Calculated properties

crystal; space group; case; observed; theory; remark; surface energy [J/m²]
monoclinic ordered TiGe0.5Si1.5; C2; (100) slab, 6.3 Å thick layer; -; DFT (PBEsol); -; 1.97
monoclinic ordered In0.75Ga0.25P; Cm; (010) slab, 8.2 Å thick layer; -; r²SCAN+rVV10; doubtful: it includes the strain energy of another functional's geometry; 0.83
Sc4AlInN6; Cmmm; (010) surface, 13.4 Å film; -; RPBE; doubtful: it includes the strain energy of another functional's geometry; 0.74
hexagonal Ta2N; P-31m; (10-10) slab, 13.7 Å thick layer; -; CHGNet 0.3.0 (machine-learned potential); -; 1.62
tetragonal FeMn; P4/mmm; (101) slab, 5.9 Å thick layer; -; DFT-LDA; doubtful: it includes the strain energy of another functional's geometry; 3.37
ilmenite NiTiO3; R-3; (0001) surface, 13.6 Å film; -; SevenNet-l3i5 (machine-learned potential); -; 1.72
monoclinic ZnMg5O6; C2/m; (100) slab, 19.0 Å thick layer; -; r2SCAN meta-GGA; -; 1.08
orthorhombic LaSb2; Cmce; (110) slab, 6.6 Å thick layer; -; DFT (PBEsol); -; 0.78
wurtzite LiCl; -; (10-10) slab, 13.6 Å thick layer; -; PBE+D3(BJ); doubtful: it includes the strain energy of another functional's geometry; 0.36
trigonal Sn4C3Ge; P3m1; (11-20) slab, 9.4 Å thick layer; -; r2SCAN meta-GGA; doubtful: it includes the strain energy of another functional's geometry; 0.95
orthorhombic AuLa; Cmcm; (010) slab, 5.7 Å thick layer; -; DFT (PBE); doubtful: it includes the strain energy of another functional's geometry; 0.88
orthorhombic ordered Ge0.5Si0.5O2; C222_1; (110) slab, 10.2 Å thick layer; -; DFT-LDA; doubtful: it includes the strain energy of another functional's geometry; 1.09
monoclinic ordered In0.25Ga0.25Al0.5N; Cm; (010) slab, 6.4 Å thick layer; -; SevenNet-0 (machine-learned potential); -; 1.52
rhombohedral Zr2Hf2N3; R3m; (11-20) slab, 6.4 Å thick layer; -; PET-MAD-S 1.6 (machine-learned potential); -; 2.45
monoclinic Bi2AgS3Br; P2_1/m; (010) slab, 4.0 Å thick layer; -; PBE+D3(BJ); doubtful: it includes the strain energy of another functional's geometry; 0.46
ZrPtSi; Pnma; (001) surface, 15.1 Å film; -; DFT-LDA; doubtful: it includes the strain energy of another functional's geometry; 2.89
hexagonal MoNbN2; P-6m2; (11-20) slab, 7.4 Å thick layer; -; DFT (PBE); -; 1.64
FeRu3; P63/mmc; (0001) surface, 6.2 Å film; -; PET-OMat-S (machine-learned potential); -; 2.39
rhombohedral YLiS2; R-3m; (11-20) slab, 7.7 Å thick layer; -; DFT (PBEsol); -; 0.93
orthorhombic SnS; Pnma; (010) slab, 4.0 Å thick layer; -; PET-MAD-S 1.6 (machine-learned potential); -; 0.30
orthorhombic AgW4; Fmmm; (010) slab, 8.9 Å thick layer; -; PET-OMat-S (machine-learned potential); -; 2.43
fluorite-type NiSi2; -; (110) slab, 3.8 Å thick layer; -; PET-OMat-S (machine-learned potential); -; 1.18
Hf3WO8; Cmmm; (100) surface, 3.4 Å film; -; DFT-LDA; doubtful: it includes the strain energy of another functional's geometry; 2.09
monoclinic SiO2; Cc; (010) slab, 12.8 Å thick layer; SiO2 (amorphous): mean surface energy 0.27 J/m² (surface enthalpy); PBEsol+D3(BJ); doubtful: it includes the strain energy of another functional's geometry; 1.92